tetragonal P42/nmc Hf0.5Zr0.5O2 co-doped with Y on 3.12% of cation sites and H on 1.56% of anion sites, relaxed lattice parameters and positions (zero stress), one Zr16Hf15YO63H SQS, no configurational averaging / r2SCAN+rVV10 / mean bond length of Zr: 2.154 Å
inverse spinel zinc orthostannate (P4122, no. 91), interstitial Mo / r2SCAN with HSE06 band edges (remark: a lower state may be missing; the guest may have taken a host atom's site; an unsure finite-size correction; such peaks were too low in GaN) / emission peak if radiative (hole capture at charge +3): 1.03 eV